Crystal	Symmetry	System	Method	Energy relative to the unstrained cell [meV/atom]	Uniaxial stress, positive in tension [GPa]
Ge2Si	Imm2	-4.5% uniaxial strain along [001]	r2SCAN meta-GGA	15.84	-4.913
cubic magnesium silicide	-	-1.2% [001] uniaxial strain	PBEsol+D3(BJ)	1.089	-1.414